PBEsol with a finer k-mesh on r²SCAN+rVV10 geometries run on a shorted capacitor of wurtzite Al0.67Sc0.33N (0001) between Pt(111) electrodes, 8 cation planes thick, ordered alloy with zigzag chains of the rarer cation, fcc Pt strained to fit the film, abrupt single-domain model, polarized from bottom to top, with one added N atom in the layer of cation plane 4 from the bottom, one per 55 Å², neutral cell (remark: not checked against measurements) finished: nitrogen insertion energy referenced to N2 at 0 K, uncorrected = 2.90 eV